Formula  Symmetry  System  Method  Remark  Result
monoclinic Mn3CoFe2  P2/m, #10  -  PET-OMat-S (machine-learned potential)  not the ground state  G_VRH 99.09 GPa; aggregate Young's modulus Y (VRH) 231.5 GPa; Poisson's ratio (Voigt–Reuss–Hill average) 0.168; longitudinal acoustic velocity (polycrystalline average) 5.403 km s⁻¹; shear sound speed (polycrystalline) 3.413 km s⁻¹; Debye temperature from elastic constants 504.1 K
orthorhombic SnCuAg  Pmc2_1, #26  -  r2SCAN+D3(BJ)  -  average DOS within approximately ±0.4 eV of the Fermi level 0.315 states/eV per atom
orthorhombic Ga5P4Sb  Imm2, #44  +0.5% biaxial strain in the (100) plane  PET-MAD-S 1.6 (machine-learned potential)  -  strain energy 0.540 meV atom⁻¹; avg. in-plane stress (+ = tension) 0.779 GPa
monoclinic Hg2Tl2RbCsS4  P2, #3  +1% biaxial strain in the (001) plane  r2SCAN+D4  -  average high-frequency dielectric constant 4.769; isotropically averaged refractive index n(λ → ∞) 2.184
tetragonal GaB4P4Sb  I-4, #82  -  DFT (PBEsol)  -  isotropically averaged refractive index n(λ → ∞) 3.341
K2LiYI6  Fm-3m  -  SevenNet-0 (machine-learned potential)  -  volume 42 Å³/atom
monoclinic Sn2Cd2S3Se  Cm, #8  -  N12  doubtful  directionally averaged hole effective mass (harmonic mean) 0.800 m_e
Hf3ZrN4  Pmm2  -  DFT (r2SCAN)  -  ρ 12.09 g/cm3; avg. NN distance rNN 2.264 Å; lattice constant a 3.153 Å; cell length b 5.444 Å; lattice parameter c 5.464 Å; mean Zr-site bond distance (CN = 6) 2.290 Å
orthorhombic AlB2PAs2  Imm2, #44  -1% uniaxial strain along [010]  DFT (PBEsol)  -  lattice constant a 3.509 Å; cell length b 10.42 Å; lattice parameter c 5.109 Å; ρ 4.077 g/cm3; avg. NN distance rNN 2.062 Å; d_min(Al–first shell) 2.312 Å
tetragonal Fe2YSiP  I4mm, #107  -  vdW-DF-cx  -  average DOS within approximately ±0.2 eV of the Fermi level 0.525 states/eV per atom
orthorhombic AlGa3P3N  Pmm2, #25  -  DFT (PBEsol)  without LO-TO splitting  highest Γ-point phonon frequency 520 cm-1
orthorhombic Mg5SSe4  Immm, #71  -  r2SCAN+rVV10  -  directionally averaged hole effective mass (harmonic mean) 0.594 m_e